DFT results

Crystal & Space group & System & Theory & ΔEf [eV] \\
\hline
La4Sc4PS10Cl & #1 & neutral scandium vacancy (V_Sc), scandium chemical potential at its upper limit & r²SCAN & 4.93 \\
NaSr4SnSe2S2 & #59 & neutral selenium vacancy (V_Se), selenium chemical potential at its upper limit & r²SCAN & 4.94 \\
Ba5In3HfNb3O18 & #12 & neutral indium vacancy (V_In), indium chemical potential at its upper limit & r²SCAN & 0.44 \\
hexagonal YInO3 & #185 & neutral oxygen vacancy (V_O), oxygen chemical potential at its upper limit & r²SCAN & 3.91 \\
Ni4Sn3 & #6 & neutral nickel vacancy (V_Ni), nickel chemical potential at its upper limit & r²SCAN & 0.03 \\
Sc3MoO7 & C2221 & neutral Mo vacancy, Mo-rich & r2SCAN+U & 4.89 \\
V3As2O9 & #100 & neutral arsenic vacancy (Vac_As), arsenic chemical potential at its upper limit & r2SCAN+U & 2.23 \\
Sc2MoO6 & #150 & neutral oxygen vacancy (V_O), oxygen chemical potential at its upper limit & r²SCAN & 4.41 \\
Zr2Re7N14 & C2221 & neutral N vacancy, N-rich & GGA-PBEsol & 0.59 \\
Zr2BN & #63 & neutral nitrogen vacancy (V_N), nitrogen chemical potential at its upper limit & r²SCAN & 4.05 \\
MgAl2V3O8 & #166 & neutral oxygen vacancy (Vac_O), oxygen chemical potential at its upper limit & r²SCAN & 6.28 \\
TlSr2NbO6 & #14 & neutral oxygen vacancy (V_O), oxygen chemical potential at its upper limit & GGA-PBEsol & 2.58 \\